Within DFT (PBEsol), the (010) surface of magnesium cadmium sulfide MgCdS2 (Cm) (10.2 Å slab) is found to have a γ_surf of 0.54 J/m².

Within DFT (PBEsol), the (001) surface of PtGeSb (P2_1/c) (8.8 Å slab) is found to have a near-Fermi-level density of states (DOS, window half-width ≈ 0.2 eV) of 0.475 states/eV per atom.

L12 YPd3 (Pm-3m) was studied in r2SCAN meta-GGA, where its computed band gap equals 0.00 eV. In the lab, YPd3 (Pm-3m) shows a band gap of 0 eV (a metal, no gap).

Zn substituting for Al in AgAlSe2O8 (C2/m) (1 in 4) was studied in r²SCAN+rVV10, where its computed widest band gap in the vicinity of the Fermi level equals 2.220 eV and its computed energy gap between occupied and unoccupied states equals 0.000 eV.

A film, in (001) orientation, of Mg-Zr-Sn compound MgZrSn (around 8 Å in thickness, indices relative to the ordered structure's axes, outermost Sn exchanged for Pb) was studied in HSE06 hybrid DFT, where its near-Fermi-level density of states (DOS, window half-width ≈ 0.2 eV) equals 0.472 states/eV per atom.

Within MACE-MPA-0 (machine-learned potential), Sr2HgAsSb (Cmc2_1) is found to have a B_0 of 34 GPa.

The (110) surface of Sr4O3F2 (C2/m) (10.2 Å slab) was studied in HSE12, where its computed band gap equals 3.34 eV.

A neutral vacancy on the O sublattice in alpha-quartz silica (27-atom host supercell) was studied in r²SCAN+D4, where its computed widest band gap in the vicinity of the Fermi level equals 6.075 eV and its computed energy gap between occupied and unoccupied states equals 6.075 eV. Measurements on undoped SiO2 (quartz, P3121) find a band gap of 9.0 eV (approximate).

Fe replacing Mn in Mn2SCl2 (C2/m) (1-in-12 replacement) was studied in rVV10, where its total magnetization of the cell equals 1 μB and its largest single-site spin moment (m_max) equals 4.313 μB.

stannite Cu2CdSiTe4 was studied in EV93, where its computed widest band gap in the vicinity of the Fermi level equals 0.727 eV and its computed energy gap between occupied and unoccupied states equals 0.727 eV.

Li2AgAsS4 (I-42m) was studied in DFT (PBEsol), where its c33 equals 45.33 GPa, its c44 equals 14.68 GPa, its Poisson's ratio (Voigt–Reuss–Hill average) equals 0.353, its polycrystalline longitudinal elastic wave velocity v_l equals 4.243 km s⁻¹, its polycrystalline shear wave velocity equals 2.022 km s⁻¹ and its Θ_D (elastic) equals 248.3 K.

Sn replacing Al (12-fold site) in Ir-Cu-Al compound IrCuAl2 (Cmme) (1-in-24 replacement) was studied in r2SCAN meta-GGA, where its near-Fermi-level density of states (DOS, window half-width ≈ 0.4 eV) equals 0.135 states/eV per atom.